First-principles data

Task: estimate the optB88-vdW//rev-vdW-DF2 result for the reaction Ir(EtCp)(chd)* + O* → Ir(cyclo[CH2CHCHCHCHCH])(EtCp)* + OH* on Ir(100) (chd: 1,3-cyclohexadiene) (remark: the same calculation in rev-vdW-DF2 missed its lab check; an adsorbed state has a lower form, perhaps behind a barrier; a lower path, on which other bonds change too, may exist).
Answer: activation energy Ea (reference: reactants adsorbed separately) 1.27 eV

Q: What does rev-vdW-DF2 give for the surface reaction Ti(CH₃)Cl₃* + H* → TiCl₃* + CH₄* on an Si/Ti-terminated C54-TiSi₂(131) slab in the a < b < c axis setting (remark: this method missed its lab check)?
A: The activation energy Ea (reference: reactants adsorbed separately) is 0.79 eV.